Computed values

Crystal  Case  Theory  Remark  Result
reaction Zr(CH3O)* + H* → Zr* + CH3OH* on Si-terminated ZrSi2(021) (axes c < a < b)  -  harmonic transition-state theory on r2SCAN+rVV10//rev-vdW-DF2  the same calculation in rev-vdW-DF2 missed its lab check on barriers; the path's real top is probably higher; only an estimate, as no saddle converged  log10 k_fwd (s⁻¹ per site, unit coverages) at 200 °C -13.3; log10 k_fwd (s⁻¹ per site, unit coverages) at 300 °C -8.5; log10 k_fwd (s⁻¹ per site, unit coverages) at 400 °C -5.2; 300 °C reverse rate constant per site at unit coverages, log10(k/s⁻¹) 11.0
reaction (Cp)* → cyclo[CCHCHCHCH]* + H* on Si/Ti-terminated C54-TiSi2(131) (axes a < b < c)  -  harmonic transition-state theory on optB88-vdW//rev-vdW-DF2  the same calculation in rev-vdW-DF2 missed its lab check on barriers  log₁₀ of the forward rate constant kf (s⁻¹) at 200 °C -2.1; log₁₀ of the forward rate constant kf (s⁻¹) at 300 °C 0.4; log₁₀ of the forward rate constant kf (s⁻¹) at 400 °C 2.3; 300 °C reverse rate constant per site at unit coverages, log10(k/s⁻¹) 1.4
reaction of adsorbed CH3OH with adsorbed O to give adsorbed CH3O and adsorbed OH on Mo(110) pre-covered with 10.7 O atoms per nm²  periodic surface cell of 1.12 square nanometres  harmonic transition-state theory on rev-vdW-DF2  this method missed its lab check on clean surfaces' barriers; the layer has a lower arrangement that the search missed; the layer rearranges into a higher form than its reference, and a lower one may exist  log10 k_fwd (s⁻¹ per site, unit coverages) at 200 °C 7.0; log10 k_fwd (s⁻¹ per site, unit coverages) at 300 °C 8.0; log10 k_fwd (s⁻¹ per site, unit coverages) at 400 °C 8.6
elementary step AlCl3* → AlCl2* + Cl* on IrAl(110) (Al/Ir termination, F precoverage 9.8 nm⁻²)  periodic surface cell of 1.02 square nanometres  harmonic transition-state theory on r2SCAN+rVV10//rev-vdW-DF2  the same calculation in rev-vdW-DF2 missed its lab check on clean surfaces' barriers; the surface itself rearranges; the layer rearranges into a lower form than its reference; an adsorbed state may be short-lived; it may split as it lands; the layer has a lower arrangement that the search missed; counts from the reactant's rearranged layer; the search may have missed a lower arrangement of the layer; may include a further rebuilding of the surface; may be too fast, as any rise to the separated fragments isn't counted  log₁₀ of the forward rate constant kf (s⁻¹) at 200 °C 11.7; log₁₀ of the forward rate constant kf (s⁻¹) at 300 °C 11.9; log₁₀ of the forward rate constant kf (s⁻¹) at 400 °C 12.0
elementary step SiFCH3* → SiCH3* + F* at the Co/Si-terminated (110) surface of CoSi2  -  harmonic transition-state theory on r2SCAN+rVV10//rev-vdW-DF2  the same calculation in rev-vdW-DF2 missed its lab check on barriers  log₁₀ of the forward rate constant kf (s⁻¹) at 200 °C 5.5; log₁₀ of the forward rate constant kf (s⁻¹) at 300 °C 6.7; log₁₀ of the forward rate constant kf (s⁻¹) at 400 °C 7.6; 300 °C reverse rate constant per site at unit coverages, log10(k/s⁻¹) 3.2
Ni(CH2CHCH2)2* + H* → Ni(CH2CHCH2)* + CH3CHCH2* step on Ni/Si-terminated NiSi(010) in the b < a < c axis setting  -  harmonic transition-state theory on RPBE//rev-vdW-DF2  a much lower path may exist; only an estimate, as no saddle converged  log10 k_fwd (s⁻¹ per site, unit coverages) at 200 °C -5.5; log10 k_fwd (s⁻¹ per site, unit coverages) at 300 °C -2.1; log10 k_fwd (s⁻¹ per site, unit coverages) at 400 °C 0.3; 300 °C reverse rate constant per site at unit coverages, log10(k/s⁻¹) -15.3
reaction Ru(acac)2(CO)2* → Ru(acac)2(CO)* + CO* on Al-terminated RuAl(100) precovered with 4.3 C2H5 per nm²  1.61 nm² cell, acac: acetylacetonate  harmonic transition-state theory on rev-vdW-DF2  this method missed its lab check on clean surfaces' barriers; may be too fast, as any rise to the separated fragments isn't counted  log₁₀ of the forward rate constant kf (s⁻¹) at 200 °C -10.2; log₁₀ of the forward rate constant kf (s⁻¹) at 300 °C -6.2; log₁₀ of the forward rate constant kf (s⁻¹) at 400 °C -3.4; decadic logarithm of the reactive sticking coefficient at 300 °C in the absence of blocking by the layer -14.5
the reaction cyclo[C(CH3)CH2CH2CH2CH]* → cyclo[C(CH3)CH2CH2CHCH]* + H* on Ir(100)  -  harmonic transition-state theory on optB88-vdW//rev-vdW-DF2  the same calculation in rev-vdW-DF2 missed its lab check on barriers  log₁₀ of the forward rate constant kf (s⁻¹) at 200 °C 9.1; log₁₀ of the forward rate constant kf (s⁻¹) at 300 °C 9.8; log₁₀ of the forward rate constant kf (s⁻¹) at 400 °C 10.3; 300 °C reverse rate constant per site at unit coverages, log10(k/s⁻¹) 5.6; log10 of the reaction probability per incident gas molecule at 300 °C 0.0
reaction Rh(acac)(cod)* + O* → Rh(cyclo[CCH2CH2CHCHCH2CH2CH])(acac)* + OH* on Rh(211) precovered with 7.9 O per nm²  1.78 nm² cell, acac: acetylacetonate, cod: 1,5-cyclooctadiene  harmonic transition-state theory on RPBE//rev-vdW-DF2  the surface itself rearranges; the layer rearranges into a higher form than its reference, and a lower one may exist; the barrier may be too high, as the path starts above the reactants' lowest state; may be too fast, as any rise to the separated fragments isn't counted  log10 k_fwd (s⁻¹ per site, unit coverages) at 200 °C -22.2; log10 k_fwd (s⁻¹ per site, unit coverages) at 300 °C -16.1; log10 k_fwd (s⁻¹ per site, unit coverages) at 400 °C -11.7
CH3CH(CH3)NCHCH_ads → CH3C(CH3)NCHCH_ads + H_ads on aluminum-terminated NiAl(100)  -  harmonic transition-state theory on rev-vdW-DF2  this method missed its lab check on barriers  log₁₀ of the forward rate constant kf (s⁻¹) at 200 °C 4.9; log₁₀ of the forward rate constant kf (s⁻¹) at 300 °C 6.2; log₁₀ of the forward rate constant kf (s⁻¹) at 400 °C 7.1; 300 °C reverse rate constant per site at unit coverages, log10(k/s⁻¹) 7.0
the reaction CH3CH(CH3)OH* → CH3CH(CH2)OH* + H* on Ru(0001) precovered with 9.8 CO per nm²  1.02 nm² cell  harmonic transition-state theory on rev-vdW-DF2  this method missed its lab check on clean surfaces' barriers; may be too fast, as any rise to the separated fragments isn't counted  log₁₀ of the forward rate constant kf (s⁻¹) at 200 °C 2.9; log₁₀ of the forward rate constant kf (s⁻¹) at 300 °C 4.5; log₁₀ of the forward rate constant kf (s⁻¹) at 400 °C 5.7
step MoO2Cl2* + H* -> MoO2Cl* + HCl* on Si-terminated tetragonal MoSi2(112) at 7.3 H per nm² precoverage  periodic surface cell of 1.24 square nanometres  harmonic transition-state theory on RPBE//rev-vdW-DF2  the surface itself rearranges; the layer rearranges into a higher form than its reference, and a lower one may exist; an adsorbed state may be short-lived; it may split as it lands; the barrier may be far too high, as the path may not begin at the reactant's lowest pose; may be too fast, as any rise to the separated fragments isn't counted  log10 k_fwd (s⁻¹ per site, unit coverages) at 200 °C -16.5; log10 k_fwd (s⁻¹ per site, unit coverages) at 300 °C -11.2; log10 k_fwd (s⁻¹ per site, unit coverages) at 400 °C -7.4
reaction Hf(NH2)Cp2* → HfCp2* + NH2* on Hf/N-terminated HfN(100)  -  harmonic transition-state theory on r2SCAN+rVV10//rev-vdW-DF2  the same calculation in rev-vdW-DF2 missed its lab check on barriers  log₁₀ of the forward rate constant kf (s⁻¹) at 200 °C -1.0; log₁₀ of the forward rate constant kf (s⁻¹) at 300 °C 1.5; log₁₀ of the forward rate constant kf (s⁻¹) at 400 °C 3.2; 300 °C reverse rate constant per site at unit coverages, log10(k/s⁻¹) 7.1
reaction Al(iPr-amd)* → Al* + iPr-amd* on Al/Cu-terminated θ-CuAl2(101)  iPr-amd: N,N'-diisopropylacetamidinate  harmonic transition-state theory on rev-vdW-DF2  this method missed its lab check on barriers; the saddle has no imaginary mode on a rigid slab; the surface itself rearranges  log₁₀ of the forward rate constant kf (s⁻¹) at 200 °C 5.9; log₁₀ of the forward rate constant kf (s⁻¹) at 300 °C 6.9; log₁₀ of the forward rate constant kf (s⁻¹) at 400 °C 7.6; 300 °C reverse rate constant per site at unit coverages, log10(k/s⁻¹) 8.3
CHCHCHCHC* → CHCCHCHC* + H* on η2-CuAl(001) (Al/Cu-terminated, axis convention b < c < a)  -  harmonic transition-state theory on r2SCAN+rVV10//rev-vdW-DF2  the same calculation in rev-vdW-DF2 missed its lab check on barriers  log₁₀ of the forward rate constant kf (s⁻¹) at 200 °C -1.3; log₁₀ of the forward rate constant kf (s⁻¹) at 300 °C 1.2; log₁₀ of the forward rate constant kf (s⁻¹) at 400 °C 3.0; 300 °C reverse rate constant per site at unit coverages, log10(k/s⁻¹) 4.2
the reaction Co(CH2CHCH2)(CO)3* → Co(CH2CHCH)(CO)3* + H* on Co/Si-terminated CoSi(100) precovered with 15.4 H per nm²  1.56 nm² cell  harmonic transition-state theory on rev-vdW-DF2  this method missed its lab check on clean surfaces' barriers; an adsorbed state may be short-lived; may be too fast, as any rise to the separated fragments isn't counted  log₁₀ of the forward rate constant kf (s⁻¹) at 200 °C 6.5; log₁₀ of the forward rate constant kf (s⁻¹) at 300 °C 7.7; log₁₀ of the forward rate constant kf (s⁻¹) at 400 °C 8.6
the reaction Hf(MeCp)* + H* → Hf* + MeCpH* on Si-terminated HfSi(210) (axes b < c < a)  MeCpH: 1-methylcyclopentadiene  harmonic transition-state theory on RPBE//rev-vdW-DF2  only an estimate, as no saddle converged  log10 k_fwd (s⁻¹ per site, unit coverages) at 200 °C -15.2; log10 k_fwd (s⁻¹ per site, unit coverages) at 300 °C -10.1; log10 k_fwd (s⁻¹ per site, unit coverages) at 400 °C -6.6; 300 °C reverse rate constant per site at unit coverages, log10(k/s⁻¹) 12.7
reaction Pt(MeCp)(CH3)3* → Pt(cyclo[C(CH2)CHCHCHCH])(CH3)3* + H* on Pt(111)  -  harmonic transition-state theory on rev-vdW-DF2  this method missed its lab check on barriers  log₁₀ of the forward rate constant kf (s⁻¹) at 200 °C 5.7; log₁₀ of the forward rate constant kf (s⁻¹) at 300 °C 7.0; log₁₀ of the forward rate constant kf (s⁻¹) at 400 °C 8.0; log10 of the reaction probability per incident gas molecule at 300 °C 0.0
dissociation of adsorbed SiClF3 into adsorbed SiF3 and Cl on F-covered, Si-terminated tetragonal WSi2(112) (9.6 F nm⁻²)  periodic surface cell of 1.24 square nanometres  harmonic transition-state theory on rev-vdW-DF2  this method missed its lab check on clean surfaces' barriers; the surface itself rearranges; the barrier may be too high, as the path starts above the reactants' lowest state; the layer rearranges into a higher form than its reference, and a lower one may exist; may include a further rebuilding of the surface  log₁₀ of the forward rate constant kf (s⁻¹) at 200 °C -12.4; log₁₀ of the forward rate constant kf (s⁻¹) at 300 °C -8.2; log₁₀ of the forward rate constant kf (s⁻¹) at 400 °C -5.2
reaction Ti(CH3)Cl3* + AlCl2* → Ti(CH3)Cl2* + AlCl3* on the Al-terminated Al3Ti(110) surface  -  harmonic transition-state theory on r2SCAN+rVV10//rev-vdW-DF2  the same calculation in rev-vdW-DF2 missed its lab check on barriers; may include the slab's own magnetism  log10 k_fwd (s⁻¹ per site, unit coverages) at 200 °C 9.4; log10 k_fwd (s⁻¹ per site, unit coverages) at 300 °C 10.0; log10 k_fwd (s⁻¹ per site, unit coverages) at 400 °C 10.4; 300 °C reverse rate constant per site at unit coverages, log10(k/s⁻¹) 10.2
the reaction CH2NH* → CH2N* + H* on Al-terminated D023-ZrAl3(110)  -  harmonic transition-state theory on RPBE//rev-vdW-DF2  -  log₁₀ of the forward rate constant kf (s⁻¹) at 200 °C 2.7; log₁₀ of the forward rate constant kf (s⁻¹) at 300 °C 4.5; log₁₀ of the forward rate constant kf (s⁻¹) at 400 °C 5.9; 300 °C reverse rate constant per site at unit coverages, log10(k/s⁻¹) 0.0; log10 of the reaction probability per incident gas molecule at 300 °C -4.2
SiH3N(CH3)2(ads) → N(CH3)2(ads) + SiH3(ads) on TaSi2(10-12) (Si termination, F precoverage 15.7 nm⁻²)  periodic surface cell of 1.53 square nanometres  harmonic transition-state theory on RPBE//rev-vdW-DF2  the surface itself rearranges; the layer rearranges into a lower form than its reference; it may split as it lands; the layer has a lower arrangement that the search missed; the barrier may be too high, as the path starts above the reactants' lowest state; counts from the reactant's rearranged layer; the top may be too high, as its layer is in a higher form than the reactant's; the search may have missed a lower arrangement of the layer; may include a further rebuilding of the surface; only an estimate, as no saddle converged; may be too fast, as any rise to the separated fragments isn't counted  log₁₀ of the forward rate constant kf (s⁻¹) at 200 °C -19.5; log₁₀ of the forward rate constant kf (s⁻¹) at 300 °C -14.1; log₁₀ of the forward rate constant kf (s⁻¹) at 400 °C -10.3
reaction Ta((CH3)3CN)(N(CH3)2)2(NH2)* → Ta((CH3)3CN)(N(CH3)2)(NH2)* + N(CH3)2* on N-terminated ε-TaN(10-11)  -  harmonic transition-state theory on r2SCAN+rVV10//rev-vdW-DF2  the same calculation in rev-vdW-DF2 missed its lab check on barriers  log₁₀ of the forward rate constant kf (s⁻¹) at 200 °C 9.6; log₁₀ of the forward rate constant kf (s⁻¹) at 300 °C 10.4; log₁₀ of the forward rate constant kf (s⁻¹) at 400 °C 10.9; 300 °C reverse rate constant per site at unit coverages, log10(k/s⁻¹) -0.3
the reaction Ni(CH2CHCH2)(Cp)* → Ni(cyclo[CCHCHCHCH])(CH2CHCH2)* + H* on Si-terminated NiSi2(111) precovered with 15.6 Ni per nm²  1.15 nm² cell  harmonic transition-state theory on rev-vdW-DF2  this method missed its lab check on clean surfaces' barriers; may be too fast, as any rise to the separated fragments isn't counted  log₁₀ of the forward rate constant kf (s⁻¹) at 200 °C 3.6; log₁₀ of the forward rate constant kf (s⁻¹) at 300 °C 5.4; log₁₀ of the forward rate constant kf (s⁻¹) at 400 °C 6.6; log10 of the reaction probability per incident gas molecule at 300 °C 0.0